BEEF-vdW gives a zirconium atom occupying a scandium lattice site (Zr_Sc) in Lu2ScAlO6 (R3, rhombohedral) (substitution level 1/4) (remark: doubtful: it includes the strain energy of another functional's geometry) a ΔE_sub of 1.85 eV.
r2SCAN+D3(BJ)-ATM gives a bromine atom occupying a tellurium lattice site (Br_Te) in Cd3SSeTe (Cc, monoclinic) (substitution level 1/6) (remark: doubtful: it includes the strain energy of another functional's geometry) a ΔE_sub of 0.28 eV.
PBEsol gives a tellurium atom occupying a bromine lattice site (Te_Br) (5-fold site) in CsBeBr3 (C2/m, monoclinic) (substitution level 1/24) a ΔE_sub of 3.01 eV.
r2SCAN gives a silver atom occupying a tin lattice site (Ag_Sn) in fluorite-type PtSn2 (substitution level 1/16) (remark: doubtful) a ΔE_sub of 0.15 eV.
PBEsol gives a cadmium atom occupying a magnesium lattice site (Cd_Mg) (next to 4 Mg and 4 Zr) in Mg2ZrRh (F-43m, cubic) (substitution level 1/16) a ΔE_sub of -0.30 eV.
PBEsol predicts that a zirconium atom occupying a scandium lattice site (Zr_Sc) (site 1 of 3) in ScAlN2 (P4mm, tetragonal) (substitution level 1/12) has a ΔE_sub of 0.53 eV.
HSE06 gives a titanium atom occupying a hafnium lattice site (Ti_Hf) in HfCr2Al5 (C2/m, monoclinic) (substitution level 1/4) (remark: doubtful: the cells may be in different spin or electronic states, so their differences needn't come from the stated change) a ΔE_sub of -10.80 eV.
r2SCAN predicts that Lu substituting for Sr in antiperovskite Sr3SnO (Pm-3m) (1 in 24) (remark: doubtful) has a ΔE_sub of 0.68 eV.
LDA gives a scandium atom occupying a zirconium lattice site (Sc_Zr) in HfZrAl4 (F-43m, cubic) (substitution level 1/4) (remark: doubtful: it includes the strain energy of another functional's geometry) a ΔE_sub of 0.18 eV.
PBEsol predicts that a silicon atom occupying an arsenic lattice site (Si_As) in YFe4As2 (P42/mnm, tetragonal) (substitution level 1/8) has a ΔE_sub of -0.23 eV.
PET-MAD-S 1.6 (machine-learned potential) gives a tin atom occupying an indium lattice site (Sn_In) (site 2 of 2) in Ca9In3O2 (P-3m1, trigonal) (substitution level 1/6) a ΔE_sub of -0.89 eV.
HSE06 predicts that a chlorine atom occupying a germanium lattice site (Cl_Ge) in pyrite-type GeN2 (Pa-3, cubic) (substitution level 1/8) (remark: doubtful: it includes the strain energy of another functional's geometry) has a ΔE_sub of 9.59 eV.